Relaxed structures from a DFT study of B on Ga's site next to Mg on Ga's site in GaN (P63mc)

They can include metastable forms and reference structures, such as a clean host or a free molecule. Learned potentials proposed many of the starting structures, and made any amorphous part.

A periodic cell (BGa148MgN150, net moment 1 μB), relaxed in HSE06:
300
Lattice="15.9242 0 0 -7.9621 13.7908 0 0 0 15.534" pbc="T T T"
Ga 6.376 1.843 0.001
Ga 9.531 1.874 0.022
Ga 4.774 4.602 0
Ga 7.937 4.61 0.008
Ga 11.112 4.573 0.024
Ga 9.565 7.338 0.001
Ga -3.164 7.351 0.001
Ga 6.364 7.36 -0.001
Ga -4.771 10.108 0
Ga 1.603 10.136 0
Ga 4.773 10.111 -0.002
Ga 6.383 12.804 0.002
Ga 0.01 12.873 0.008
Ga 3.234 12.926 0.031
B 12.267 2.07 0.156
N 12.624 1.881 1.65
N -0.015 1.847 1.934
N 3.174 1.84 1.948
N 1.588 4.599 1.949
N -6.376 12.872 1.946
N 6.351 12.876 1.936
N 6.359 1.842 1.954
N 9.524 1.851 1.961
N -1.605 4.596 2.028
N 4.77 4.601 1.954
N 7.945 4.605 1.959
N 11.116 4.609 1.964
N -3.193 7.36 1.958
N -0.006 7.359 1.953
N 3.18 7.36 1.953
N 6.363 7.361 1.953
N 9.547 7.359 1.954
N -4.782 10.116 1.954
N -1.596 10.116 1.954
N 1.59 10.122 1.954
N 4.772 10.118 1.951
N 7.956 10.119 1.95
N -3.189 12.873 1.952
N -0.005 12.875 1.958
N 3.18 12.876 1.966
Ga 14.284 0.95 2.466
Ga 12.732 3.697 2.542
Ga 1.578 0.921 2.581
Ga 4.766 0.921 2.587
Ga 7.941 0.919 2.599
Ga 11.122 0.929 2.552
Ga -0.019 3.697 2.585
Ga 3.173 3.683 2.585
Ga 6.356 3.681 2.594
Ga 9.532 3.691 2.604
Ga -1.599 6.424 2.587
Ga 1.582 6.437 2.583
Ga 4.769 6.439 2.588
Ga 7.954 6.443 2.593
Ga 11.144 6.448 2.595
Ga -3.187 9.193 2.59
Ga -0.004 9.19 2.586
Ga 3.178 9.195 2.589
Ga 6.364 9.197 2.588
Ga 9.551 9.198 2.589
Ga 4.768 11.949 2.593
Ga -4.781 11.953 2.586
Ga -1.598 11.95 2.591
Ga 1.583 11.953 2.593
Ga 7.958 11.96 2.583
N 14.293 0.939 4.45
N 1.58 0.92 4.532
N 4.77 0.921 4.541
N 7.955 0.92 4.548
N 11.144 0.93 4.505
N 0.001 3.677 4.544
N 3.18 3.679 4.54
N 6.363 3.679 4.547
N 9.541 3.681 4.55
N 12.717 3.661 4.51
N 1.587 6.437 4.542
N 4.772 6.439 4.542
N 7.956 6.439 4.546
N 11.142 6.438 4.548
N -3.189 9.197 4.545
N -0.002 9.197 4.543
N 3.181 9.198 4.542
N 6.364 9.198 4.54
N 9.548 9.197 4.542
N -4.782 11.954 4.539
N -1.596 11.954 4.544
N 1.587 11.957 4.544
N 4.769 11.954 4.537
N 7.952 11.959 4.532
N -1.6 6.446 4.553
Ga -0.023 1.84 5.143
Ga -1.605 4.595 5.146
Ga 6.358 12.892 5.143
Ga 3.175 1.842 5.171
Ga 6.361 1.841 5.183
Ga 9.549 1.842 5.173
Ga 12.727 1.844 5.168
Ga 1.586 4.598 5.177
Ga 4.769 4.599 5.177
Ga 7.952 4.601 5.186
Ga 11.141 4.595 5.172
Ga -3.187 7.357 5.184
Ga -0.007 7.356 5.18
Ga 3.177 7.356 5.176
Ga 6.363 7.358 5.179
Ga 9.551 7.357 5.182
Ga -4.781 10.114 5.177
Ga -1.595 10.113 5.179
Ga 1.588 10.115 5.18
Ga 4.772 10.115 5.178
Ga 7.956 10.117 5.173
Ga -6.375 12.874 5.168
Ga -3.189 12.872 5.177
Ga -0.006 12.872 5.184
Ga 3.178 12.88 5.165
N -0.01 1.835 7.106
N 3.183 1.839 7.123
N 6.369 1.838 7.136
N 9.555 1.838 7.128
N 12.735 1.837 7.12
N -1.603 4.593 7.112
N 1.587 4.597 7.131
N 4.774 4.598 7.131
N 7.961 4.596 7.139
N 11.145 4.593 7.129
N -3.189 7.353 7.14
N -0.005 7.355 7.136
N 3.182 7.357 7.13
N 6.367 7.356 7.132
N 9.553 7.353 7.135
N -4.779 10.112 7.13
N -1.594 10.113 7.133
N 1.59 10.117 7.135
N 4.774 10.117 7.131
N 7.96 10.113 7.125
N -6.37 12.87 7.12
N -3.185 12.871 7.13
N 0 12.873 7.138
N 3.181 12.878 7.12
N 6.366 12.878 7.104
Ga 1.588 0.92 7.747
Ga 7.959 11.954 7.749
Ga 4.774 0.919 7.765
Ga 7.964 0.921 7.773
Ga 11.145 0.92 7.766
Ga 14.33 0.919 7.755
Ga -0.012 3.679 7.753
Ga 3.18 3.678 7.762
Ga 6.365 3.678 7.769
Ga 9.555 3.676 7.773
Ga 12.739 3.678 7.764
Ga -1.595 6.426 7.77
Ga 1.589 6.436 7.766
Ga 4.773 6.437 7.766
Ga 7.96 6.437 7.77
Ga 11.145 6.43 7.772
Ga -3.185 9.192 7.768
Ga -0.002 9.193 7.77
Ga 3.182 9.195 7.768
Ga 6.367 9.195 7.764
Ga 9.554 9.193 7.765
Ga -4.778 11.951 7.762
Ga -1.593 11.951 7.769
Ga 1.595 11.955 7.772
Ga 4.773 11.958 7.756
N 1.6 0.915 9.7
N 4.783 0.918 9.719
N 7.972 0.922 9.731
N 11.15 0.92 9.721
N 14.337 0.912 9.707
N -0.01 3.68 9.714
N 3.185 3.676 9.714
N 6.369 3.677 9.722
N 9.559 3.672 9.733
N 12.74 3.669 9.721
N -1.593 6.418 9.73
N 1.592 6.437 9.716
N 4.776 6.436 9.719
N 7.962 6.434 9.723
N 11.148 6.421 9.728
N -3.182 9.189 9.72
N 0.002 9.193 9.723
N 3.184 9.195 9.721
N 6.369 9.194 9.718
N 9.558 9.187 9.719
N -4.773 11.948 9.715
N 7.967 11.945 9.703
N -1.587 11.951 9.723
N 1.602 11.958 9.73
N 4.771 11.955 9.715
Ga 0.012 1.839 10.33
Ga 3.189 1.838 10.348
Ga 12.747 1.833 10.343
Ga 1.59 4.597 10.347
Ga 7.966 10.107 10.348
Ga -6.366 12.869 10.342
Ga 6.376 12.86 10.334
Ga 6.374 1.839 10.357
Ga 9.566 1.836 10.376
Ga -1.603 4.583 10.394
Ga 4.775 4.597 10.354
Ga 7.962 4.596 10.357
Ga 11.156 4.585 10.376
Ga -3.183 7.348 10.358
Ga -0.002 7.35 10.358
Ga 9.558 7.347 10.358
Ga 3.182 7.354 10.356
Ga 6.368 7.354 10.355
Ga -4.773 10.108 10.354
Ga -1.591 10.11 10.359
Ga 1.593 10.115 10.361
Ga 4.776 10.114 10.351
Ga -3.181 12.869 10.354
Ga 0.004 12.87 10.36
Ga 3.19 12.883 10.375
N 0.026 1.831 12.273
N 3.197 1.838 12.301
N 6.383 1.838 12.312
N 9.585 1.833 12.344
N 12.768 1.808 12.296
N 1.596 4.599 12.293
N 4.779 4.598 12.306
N 7.961 4.596 12.31
N 11.163 4.568 12.34
N -3.188 7.349 12.304
N 9.563 7.34 12.313
N -0.001 7.351 12.305
N 3.185 7.358 12.308
N 6.37 7.354 12.308
N -4.773 10.107 12.306
N -1.589 10.11 12.312
N 1.597 10.125 12.316
N 4.778 10.116 12.307
N 7.97 10.1 12.302
N 6.383 12.846 12.285
N -6.36 12.863 12.297
N -3.177 12.869 12.308
N 0.008 12.872 12.315
N 3.197 12.905 12.348
N -1.624 4.562 12.37
Ga 1.608 0.913 12.931
Ga 4.787 0.917 12.941
Ga 7.974 0.918 12.946
Ga 14.365 0.903 12.869
Ga 3.183 3.679 12.942
Ga 6.367 3.679 12.945
Ga 1.589 6.433 12.944
Ga 4.775 6.436 12.944
Ga 7.962 6.435 12.945
Ga 11.16 6.419 12.948
Ga -3.181 9.184 12.948
Ga 3.185 9.194 12.944
Ga 6.372 9.193 12.94
Ga 9.564 9.182 12.941
Ga -4.769 11.945 12.94
Ga -1.586 11.948 12.946
Ga 7.977 11.938 12.929
Ga 4.786 11.952 12.94
Ga 11.197 0.954 13.005
Ga 12.718 3.595 13.025
Ga 0.017 3.664 12.954
Ga 9.547 3.682 12.956
Ga -1.597 6.433 12.974
Ga 0.004 9.19 12.95
Ga 1.604 11.964 12.957
N 14.58 0.778 14.795
N 1.634 0.892 14.885
N 4.796 0.915 14.895
N 7.987 0.921 14.902
N 0.075 3.636 14.863
N 3.202 3.678 14.894
N 6.365 3.678 14.898
N 9.516 3.688 14.906
N 1.592 6.44 14.895
N 4.775 6.441 14.898
N 7.959 6.441 14.899
N 11.164 6.398 14.904
N -1.605 6.473 14.886
N -3.188 9.199 14.899
N 0.017 9.213 14.902
N 3.186 9.202 14.897
N 6.368 9.199 14.895
N 9.566 9.176 14.896
N -4.765 11.944 14.894
N 7.985 11.926 14.886
N -1.578 11.955 14.9
N 1.635 12.006 14.912
N 4.778 11.959 14.895
N 11.318 1.07 15.028
N 12.584 3.35 15.011
Ga 3.206 1.843 15.527
Ga 0.081 1.875 15.528
Mg -1.629 4.516 15.529
Ga 1.589 4.593 15.522
Ga -0.022 7.346 15.525
Ga 3.175 7.358 15.532
Ga -1.588 10.109 15.532
Ga 7.973 10.09 15.532
Ga -6.353 12.859 15.527
Ga -3.176 12.868 15.532

A periodic cell (BGa148MgN150, charge -1), relaxed in HSE06:
300
Lattice="15.9242 0 0 -7.9621 13.7908 0 0 0 15.534" pbc="T T T"
Ga 4.782 4.594 0
Ga 7.966 4.592 0.002
Ga 6.375 7.355 0
Ga -4.782 10.116 0.002
Ga 1.604 10.134 -0.001
Ga 4.779 10.116 0.001
Ga -6.386 12.878 0.002
Ga -3.188 12.873 -0.001
Ga 0.011 12.877 0.001
Ga 3.231 12.922 0.004
N 12.726 1.836 1.675
N -0.008 1.841 1.947
N 3.178 1.837 1.95
N 9.555 1.84 1.947
N 11.142 4.589 1.949
N 6.361 12.874 1.946
N 6.371 1.837 1.951
N -1.593 4.596 2.022
N 1.597 4.598 1.953
N 4.779 4.596 1.955
N 7.96 4.597 1.955
N -3.187 7.359 1.955
N -0.001 7.358 1.953
N 3.186 7.356 1.954
N 6.372 7.355 1.954
N 9.557 7.352 1.951
N -4.78 10.116 1.956
N -1.594 10.115 1.953
N 1.595 10.119 1.953
N 4.778 10.111 1.954
N 7.96 10.117 1.951
N -6.373 12.871 1.954
N -3.187 12.871 1.954
N -0.001 12.871 1.953
N 3.188 12.87 1.951
Ga 11.181 0.941 2.511
Ga 14.291 0.946 2.502
Ga 12.754 3.648 2.508
Ga 1.576 0.924 2.578
Ga 4.773 0.921 2.582
Ga 7.968 0.92 2.581
Ga -0.014 3.689 2.581
Ga 3.179 3.679 2.585
Ga 6.37 3.676 2.588
Ga 9.556 3.678 2.583
Ga -1.595 6.416 2.582
Ga 1.586 6.434 2.582
Ga 4.776 6.435 2.587
Ga 7.965 6.435 2.587
Ga 11.156 6.425 2.577
Ga -3.186 9.189 2.586
Ga 0 9.19 2.583
Ga 3.183 9.194 2.587
Ga 6.37 9.194 2.588
Ga 9.554 9.192 2.583
Ga -4.782 11.954 2.588
Ga -1.593 11.951 2.587
Ga 1.596 11.957 2.584
Ga 4.776 11.951 2.584
Ga 7.954 11.96 2.58
N 1.588 0.918 4.536
N 4.776 0.92 4.54
N 7.963 0.919 4.537
N 11.159 0.926 4.489
N 14.312 0.929 4.486
N 0.009 3.674 4.546
N 3.186 3.677 4.542
N 6.37 3.676 4.544
N 9.55 3.677 4.536
N 12.729 3.654 4.5
N 1.592 6.436 4.542
N 4.778 6.436 4.542
N 7.962 6.435 4.543
N 11.148 6.432 4.537
N -3.187 9.196 4.544
N 0.001 9.197 4.542
N 3.185 9.195 4.543
N 6.369 9.194 4.543
N 9.552 9.193 4.54
N 4.776 11.949 4.536
N -4.78 11.953 4.543
N -1.593 11.953 4.542
N 1.592 11.955 4.539
N 7.958 11.954 4.536
N -1.595 6.444 4.55
Ga -1.601 4.589 5.138
Ga -0.013 1.838 5.153
Ga 3.179 1.838 5.173
Ga 6.371 1.837 5.176
Ga 9.565 1.836 5.154
Ga 12.737 1.84 5.164
Ga 1.589 4.595 5.177
Ga 4.776 4.595 5.176
Ga 7.964 4.595 5.178
Ga 11.154 4.587 5.155
Ga -3.185 7.353 5.176
Ga -0.004 7.354 5.176
Ga 3.182 7.354 5.175
Ga 6.37 7.355 5.177
Ga 9.558 7.352 5.174
Ga -4.779 10.113 5.176
Ga -1.593 10.112 5.175
Ga 1.592 10.116 5.175
Ga 4.776 10.115 5.177
Ga 7.961 10.116 5.175
Ga -6.374 12.874 5.173
Ga -3.187 12.872 5.176
Ga 0 12.872 5.175
Ga 3.187 12.882 5.154
Ga 6.364 12.885 5.152
N -0.006 1.835 7.115
N 3.182 1.837 7.129
N 6.37 1.837 7.132
N 9.557 1.836 7.115
N 12.737 1.836 7.119
N -1.597 4.593 7.109
N 1.59 4.595 7.134
N 4.777 4.596 7.131
N 7.964 4.594 7.133
N 11.148 4.593 7.117
N -3.188 7.354 7.134
N -0.001 7.355 7.133
N 3.185 7.356 7.13
N 6.37 7.355 7.132
N 9.555 7.354 7.131
N -4.779 10.113 7.131
N -1.593 10.114 7.131
N 1.592 10.115 7.131
N 4.777 10.116 7.133
N 7.961 10.115 7.131
N -6.373 12.872 7.13
N -3.186 12.871 7.132
N 0 12.872 7.131
N 3.185 12.874 7.114
N 6.367 12.874 7.112
Ga 1.584 0.922 7.764
Ga 4.775 0.92 7.768
Ga 7.967 0.921 7.766
Ga 11.146 0.919 7.758
Ga 14.33 0.918 7.757
Ga -0.011 3.675 7.76
Ga 3.182 3.676 7.766
Ga 6.37 3.676 7.767
Ga 9.561 3.673 7.764
Ga 12.741 3.679 7.756
Ga -1.594 6.426 7.763
Ga 1.591 6.435 7.765
Ga 4.776 6.435 7.767
Ga 7.964 6.434 7.768
Ga 11.147 6.428 7.766
Ga -3.186 9.192 7.767
Ga -0.001 9.193 7.767
Ga 3.184 9.194 7.767
Ga 6.37 9.195 7.767
Ga 9.554 9.192 7.768
Ga -4.781 11.952 7.766
Ga -1.593 11.952 7.767
Ga 1.596 11.955 7.765
Ga 4.777 11.959 7.762
Ga 7.956 11.956 7.764
N 1.585 0.922 9.72
N 4.776 0.92 9.723
N 7.968 0.922 9.723
N 11.144 0.917 9.707
N 14.33 0.916 9.705
N -0.01 3.674 9.722
N 3.185 3.675 9.718
N 6.371 3.676 9.721
N 9.561 3.671 9.724
N 12.74 3.676 9.708
N -1.594 6.425 9.722
N 1.593 6.436 9.716
N 4.778 6.435 9.72
N 7.964 6.434 9.722
N 11.146 6.426 9.722
N -3.186 9.193 9.719
N 0 9.195 9.72
N 3.185 9.195 9.72
N 6.37 9.194 9.721
N 9.553 9.192 9.723
N -4.78 11.952 9.72
N -1.593 11.953 9.721
N 1.597 11.956 9.722
N 4.776 11.958 9.723
N 7.955 11.955 9.722
Ga 12.738 1.837 10.337
Ga -0.014 1.835 10.368
Ga 3.178 1.838 10.36
Ga 6.372 1.837 10.36
Ga 9.566 1.834 10.371
Ga -1.603 4.588 10.386
Ga 1.587 4.595 10.352
Ga 4.776 4.595 10.357
Ga 7.967 4.593 10.356
Ga 11.158 4.586 10.373
Ga -3.185 7.35 10.356
Ga -0.003 7.351 10.356
Ga 3.183 7.354 10.358
Ga 6.37 7.354 10.357
Ga 9.559 7.35 10.361
Ga -4.778 10.112 10.358
Ga -1.593 10.111 10.359
Ga 1.592 10.115 10.359
Ga 4.777 10.117 10.355
Ga 7.962 10.116 10.36
Ga -6.374 12.874 10.358
Ga -3.187 12.871 10.358
Ga 0.002 12.872 10.358
Ga 3.186 12.882 10.369
Ga 6.366 12.883 10.37
N -0.027 1.824 12.32
N 3.176 1.836 12.314
N 6.375 1.835 12.314
N 9.577 1.828 12.332
N 12.735 1.827 12.263
N -1.615 4.578 12.346
N 1.595 4.599 12.296
N 4.779 4.595 12.309
N 7.966 4.593 12.307
N 11.164 4.576 12.329
N 9.562 7.348 12.316
N -3.191 7.356 12.301
N 0.001 7.355 12.302
N 3.186 7.356 12.309
N 6.372 7.354 12.31
N -4.779 10.114 12.31
N -1.593 10.113 12.311
N 1.595 10.121 12.312
N 4.778 10.116 12.307
N 7.962 10.119 12.315
N -6.374 12.871 12.309
N -3.187 12.871 12.311
N 0.001 12.871 12.311
N 3.188 12.891 12.329
N 6.363 12.892 12.33
Ga 4.773 0.92 12.949
Ga 3.18 3.679 12.949
Ga 6.372 3.677 12.947
Ga 1.588 6.433 12.947
Ga 4.777 6.435 12.947
Ga 7.966 6.432 12.947
Ga -3.187 9.188 12.949
Ga 3.185 9.195 12.947
Ga 6.37 9.195 12.946
Ga 9.555 9.191 12.949
Ga -4.783 11.953 12.947
Ga -1.592 11.951 12.947
Ga 4.777 11.954 12.949
Ga 1.572 0.921 12.954
Ga 7.975 0.919 12.952
Ga 11.194 0.942 13.001
Ga 14.282 0.949 12.998
Ga 12.733 3.604 13.023
Ga 0.007 3.672 12.963
Ga 9.559 3.675 12.952
Ga -1.597 6.437 12.967
Ga 11.16 6.417 12.954
Ga 0.001 9.191 12.95
Ga 1.599 11.962 12.952
Ga 7.953 11.964 12.952
N 1.546 0.913 14.905
N 4.776 0.922 14.902
N 8.007 0.925 14.904
N 0.075 3.64 14.867
N 3.203 3.677 14.898
N 6.375 3.676 14.898
N 9.539 3.673 14.897
N 1.595 6.437 14.897
N 4.781 6.437 14.9
N 7.966 6.432 14.899
N 11.17 6.378 14.907
N -1.601 6.488 14.878
N -3.197 9.205 14.9
N 0.014 9.214 14.901
N 3.188 9.198 14.899
N 6.37 9.195 14.898
N 9.55 9.189 14.903
N 4.777 11.947 14.896
N -4.788 11.957 14.9
N -1.588 11.959 14.901
N 1.623 11.991 14.904
N 7.925 11.989 14.905
N 11.354 1.018 14.984
N 14.093 1.048 14.978
N 12.662 3.343 14.967
Ga 3.158 1.84 15.527
Ga 6.386 1.837 15.531
Ga 9.629 1.847 15.532
Ga -0.077 1.869 15.527
B 12.704 1.851 15.512
Mg -1.623 4.53 15.514
Ga 11.183 4.496 15.532
Ga 1.585 4.584 15.526
Ga -3.169 7.347 15.529
Ga -0.019 7.348 15.524
Ga 9.575 7.33 15.531
Ga 3.179 7.354 15.532
Ga -1.592 10.111 15.531
Ga 7.953 10.13 15.532
Ga 6.315 12.94 15.532

A periodic cell (BGa148MgN150, net moment 1 μB), relaxed in DD-r2SCAN (18.4% exact exchange):
300
Lattice="15.8551 0 0 -7.9275 13.7309 0 0 0 15.4707" pbc="T T T"
Ga 6.348 1.835 0.002
Ga 9.489 1.865 0.022
Ga 4.754 4.582 0.001
Ga 7.903 4.59 0.009
Ga 11.065 4.554 0.024
Ga -3.151 7.32 0.002
Ga 3.162 7.326 -0.001
Ga 6.337 7.328 0
Ga 9.524 7.307 0.002
Ga 7.939 10.047 -0.001
Ga -4.75 10.065 0.001
Ga -1.581 10.066 -0.001
Ga 1.596 10.093 0.001
Ga 4.752 10.067 -0.001
Ga 6.354 12.749 0.005
Ga -3.162 12.812 -0.001
Ga 0.01 12.817 0.008
Ga 3.22 12.869 0.031
B 12.217 2.06 0.155
N 12.573 1.871 1.648
N -0.014 1.839 1.928
N 3.161 1.832 1.94
N 6.332 1.834 1.946
N 1.582 4.58 1.942
N 4.75 4.581 1.946
N -0.005 7.327 1.945
N 3.166 7.328 1.945
N 6.336 7.329 1.945
N 9.506 7.327 1.946
N -4.761 10.072 1.946
N -1.589 10.072 1.946
N 1.584 10.078 1.946
N 4.752 10.074 1.943
N 7.922 10.075 1.943
N -6.348 12.817 1.939
N -3.174 12.817 1.944
N 6.324 12.82 1.93
N 9.484 1.842 1.953
N -1.598 4.577 2.02
N 7.911 4.585 1.952
N 11.069 4.589 1.956
N -3.179 7.329 1.951
N -0.005 12.82 1.95
N 3.166 12.82 1.958
Ga 11.075 0.924 2.543
Ga 14.222 0.947 2.458
Ga 12.678 3.681 2.534
Ga 1.572 0.918 2.571
Ga 4.745 0.917 2.578
Ga 7.908 0.915 2.589
Ga -0.018 3.682 2.575
Ga 3.16 3.667 2.575
Ga 6.329 3.666 2.585
Ga 9.491 3.675 2.594
Ga -1.591 6.396 2.577
Ga 1.576 6.409 2.574
Ga 4.749 6.412 2.578
Ga 7.92 6.415 2.583
Ga 11.096 6.42 2.585
Ga -3.173 9.153 2.58
Ga -0.003 9.151 2.576
Ga 3.165 9.155 2.579
Ga 6.337 9.157 2.579
Ga 9.51 9.158 2.579
Ga -4.76 11.901 2.577
Ga -1.591 11.899 2.581
Ga 1.576 11.901 2.584
Ga 4.747 11.897 2.584
Ga 7.924 11.908 2.574
N 14.231 0.935 4.433
N 1.573 0.916 4.514
N 4.75 0.917 4.523
N 7.92 0.916 4.53
N 11.096 0.926 4.487
N 12.662 3.646 4.493
N 0.001 3.662 4.526
N 3.166 3.664 4.521
N 6.336 3.663 4.529
N 9.5 3.665 4.531
N -1.592 6.418 4.534
N 1.58 6.41 4.523
N 4.752 6.411 4.524
N 7.922 6.411 4.528
N 11.094 6.41 4.53
N -3.175 9.157 4.527
N -0.002 9.158 4.525
N 3.167 9.158 4.524
N 6.336 9.158 4.522
N 9.507 9.157 4.524
N -4.761 11.902 4.521
N -1.589 11.902 4.526
N 1.58 11.905 4.526
N 4.749 11.902 4.52
N 7.918 11.908 4.514
Ga -0.022 1.833 5.123
Ga 12.672 1.837 5.148
Ga -1.598 4.576 5.126
Ga -6.347 12.818 5.148
Ga 3.165 12.824 5.145
Ga 6.331 12.836 5.124
Ga 3.162 1.834 5.15
Ga 6.334 1.833 5.163
Ga 9.508 1.834 5.153
Ga 1.579 4.578 5.156
Ga 4.749 4.58 5.157
Ga 7.918 4.581 5.166
Ga 11.093 4.576 5.152
Ga -3.173 7.325 5.164
Ga -0.007 7.324 5.159
Ga 3.164 7.325 5.156
Ga 6.336 7.326 5.158
Ga 9.51 7.325 5.161
Ga -4.76 10.071 5.157
Ga -1.588 10.069 5.158
Ga 1.581 10.072 5.16
Ga 4.752 10.071 5.159
Ga 7.922 10.074 5.153
Ga -3.175 12.817 5.157
Ga -0.006 12.816 5.164
N -0.01 1.827 7.078
N 3.17 1.831 7.095
N 6.342 1.831 7.107
N 9.514 1.831 7.099
N 12.68 1.829 7.092
N -1.596 4.574 7.084
N 1.581 4.577 7.102
N 4.754 4.578 7.102
N 7.926 4.577 7.11
N 11.096 4.573 7.1
N -3.174 7.321 7.111
N -0.004 7.323 7.107
N 3.168 7.326 7.101
N 6.34 7.325 7.103
N 9.512 7.322 7.106
N -4.758 10.069 7.101
N -1.587 10.07 7.104
N 1.584 10.074 7.106
N 4.754 10.073 7.102
N 7.926 10.069 7.097
N -6.343 12.814 7.091
N -3.171 12.816 7.102
N 0 12.817 7.11
N 3.168 12.823 7.092
N 6.338 12.822 7.076
Ga 1.581 0.916 7.717
Ga 4.754 0.915 7.734
Ga 7.929 0.918 7.742
Ga 11.096 0.917 7.735
Ga 14.268 0.915 7.724
Ga -0.012 3.663 7.722
Ga 3.167 3.662 7.731
Ga 6.338 3.663 7.738
Ga 9.514 3.661 7.743
Ga 12.684 3.663 7.734
Ga -1.588 6.398 7.739
Ga 1.582 6.409 7.735
Ga 4.753 6.409 7.735
Ga 7.925 6.409 7.739
Ga 11.097 6.403 7.741
Ga -3.171 9.152 7.737
Ga -0.002 9.153 7.739
Ga 3.168 9.155 7.737
Ga 6.34 9.156 7.734
Ga 9.513 9.153 7.734
Ga -4.757 11.899 7.732
Ga -1.586 11.899 7.738
Ga 1.588 11.903 7.741
Ga 4.753 11.907 7.725
Ga 7.925 11.902 7.718
N 1.593 0.912 9.661
N 4.762 0.914 9.679
N 7.938 0.918 9.691
N 11.102 0.917 9.681
N 14.275 0.909 9.668
N -0.01 3.665 9.675
N 3.171 3.66 9.674
N 6.342 3.661 9.683
N 9.518 3.657 9.694
N 12.685 3.654 9.682
N -1.586 6.391 9.69
N 1.586 6.409 9.677
N 4.756 6.409 9.68
N 7.927 6.407 9.683
N 11.099 6.394 9.688
N -3.168 9.15 9.681
N 9.517 9.147 9.679
N 0.002 9.154 9.684
N 3.17 9.155 9.682
N 6.342 9.154 9.679
N -4.752 11.897 9.676
N -1.58 11.899 9.684
N 1.595 11.906 9.691
N 4.751 11.904 9.676
N 7.933 11.894 9.664
Ga 0.012 1.832 10.289
Ga 3.175 1.831 10.307
Ga 6.346 1.831 10.315
Ga 9.525 1.828 10.334
Ga 12.691 1.825 10.301
Ga 1.583 4.578 10.306
Ga 4.754 4.578 10.313
Ga 7.928 4.576 10.315
Ga 11.108 4.566 10.335
Ga -3.169 7.317 10.317
Ga -0.002 7.319 10.316
Ga 3.168 7.323 10.314
Ga 6.341 7.323 10.314
Ga 9.517 7.316 10.317
Ga -4.753 10.065 10.313
Ga -1.584 10.066 10.318
Ga 1.586 10.071 10.32
Ga 4.756 10.07 10.31
Ga 7.932 10.064 10.307
Ga -6.338 12.813 10.302
Ga -3.168 12.814 10.313
Ga 0.004 12.815 10.319
Ga 3.176 12.827 10.333
Ga 6.348 12.804 10.293
Ga -1.596 4.564 10.352
N 0.025 1.823 12.223
N 12.711 1.802 12.246
N 1.59 4.58 12.243
N -6.333 12.808 12.248
N 6.355 12.792 12.236
N 3.183 1.831 12.252
N 6.355 1.83 12.262
N 9.543 1.825 12.294
N -1.617 4.543 12.319
N 11.114 4.549 12.29
N 4.758 4.579 12.256
N 7.927 4.576 12.26
N -3.174 7.318 12.254
N -0.001 7.32 12.255
N 3.171 7.326 12.258
N 6.343 7.323 12.259
N 9.521 7.309 12.263
N -4.752 10.064 12.257
N -1.582 10.067 12.262
N 1.59 10.081 12.266
N 4.758 10.073 12.257
N 7.936 10.057 12.253
N -3.163 12.813 12.258
N 0.008 12.816 12.265
N 3.183 12.849 12.298
Ga 14.301 0.9 12.817
Ga 1.601 0.91 12.88
Ga 4.766 0.914 12.889
Ga 7.939 0.914 12.894
Ga 0.017 3.649 12.901
Ga 3.17 3.664 12.89
Ga 6.34 3.663 12.893
Ga 9.506 3.666 12.904
Ga -1.589 6.405 12.921
Ga 1.582 6.406 12.892
Ga 4.754 6.409 12.893
Ga 7.928 6.408 12.893
Ga 11.112 6.392 12.896
Ga -3.167 9.145 12.896
Ga 0.004 9.15 12.898
Ga 9.523 9.142 12.889
Ga 3.171 9.155 12.892
Ga 6.344 9.153 12.888
Ga -4.748 11.894 12.888
Ga -1.579 11.896 12.894
Ga 1.597 11.912 12.905
Ga 4.765 11.9 12.888
Ga 7.943 11.887 12.878
Ga 11.148 0.949 12.952
Ga 12.663 3.581 12.971
N 14.513 0.777 14.736
N 1.626 0.889 14.825
N 4.775 0.912 14.835
N 7.952 0.917 14.841
N 0.077 3.621 14.802
N 3.189 3.663 14.834
N 6.338 3.662 14.838
N 9.476 3.672 14.846
N -1.597 6.447 14.825
N 1.586 6.413 14.835
N 4.755 6.414 14.838
N 7.925 6.414 14.839
N 11.115 6.372 14.843
N 9.524 9.137 14.836
N -3.174 9.16 14.839
N 0.017 9.174 14.841
N 3.172 9.162 14.837
N 6.341 9.159 14.834
N -4.745 11.893 14.834
N -1.571 11.903 14.84
N 4.757 11.907 14.834
N 7.949 11.876 14.827
N 12.531 3.339 14.948
N 1.628 11.953 14.852
N 11.267 1.062 14.965
Ga 3.191 1.835 15.464
Ga 0.08 1.868 15.467
Mg -1.621 4.498 15.464
Ga 1.583 4.575 15.46
Ga -0.021 7.315 15.463
Ga -6.326 12.804 15.465
